According to HSE06, tetragonal BaF₂ (barium fluoride) (space group P4₂/mnm) has a formation enthalpy of -3.93 eV atom⁻¹. As measured, BaF2 (Fm-3m) has a formation enthalpy of -286.9 kcal/mol (single crystal, 298 K).